| compound | symmetry | functional | remark | formation energy [eV/atom] |
|---|---|---|---|---|
| C₆Nb₃Ta₂W | P3m1, No. 156 | DFT (r2SCAN) | - | -0.56 |
| ordered CdS₀.₅Se₀.₂₅Te₀.₂₅ | I4̄2m, No. 121 | DFT (PBEsol) | - | -0.54 |
| In₂LaPdSi | Imm2, No. 44 | optB88-vdW | - | -0.48 |
| ScInSe2 | R-3m | DFT (LDA) | doubtful: it includes the strain energy of another functional's geometry | -1.19 |
| CdCuO₂ | I4̄2d, No. 122 | DFT (r2SCAN) | - | -0.80 |
| InAl3N3P | Pm | hybrid DFT (HSE06) | - | -0.79 |
| GaMg₅Sn | P4/mmm, No. 123 | DFT (LDA) | - | -0.09 |
| LuNbO₈Zr₂ | I4̄, No. 82 | hybrid DFT (HSE06) | - | -3.38 |
| BaSiClF5 | I4mm | PET-MAD-S 1.6+D3(BJ) (machine-learned potential) | - | -3.46 |
| SrCaHf2N4 | P4mm | DFT (PBEsol) | - | -1.48 |
| Sr2RhAg | P4/mmm | hybrid DFT (HSE06) | - | -0.22 |
| SiSrZn₃ | I4mm, No. 107 | PBEsol+D3(BJ) | - | -0.34 |
| Al₂CdSeTe₃ | P1, No. 1 | DFT (PBEsol) | - | -0.49 |
| ordered Mo₁.₅W₀.₅IrCu | C222, No. 21 | vdW-DF-C09 | doubtful: it includes the strain energy of another functional's geometry | 0.07 |
| RuIr3O8 | R-3 | DFT (r2SCAN) | - | -0.93 |
| N₃Y₄ | Pm3̄m, No. 221 | DFT (r2SCAN) | - | -1.61 |